First-principles data

* Y-Zr-Rh compound Y2ZrRh2 (space group #71): r²SCAN unscreened plasma energy of free electrons 3.40 eV, least unscreened plasma energy over polarisations 2.37 eV, lowest plasmon 13.88 eV, plasmonic quality −ε1/ε2 at 633 nm 0.11, sunlight absorbed by an opaque piece 40 %, daylight through a 10 nm film 24 %
* Ca5Ir19P12 (calcium iridium phosphide) (space group #189): r²SCAN states at the Fermi level 0.34 per eV per atom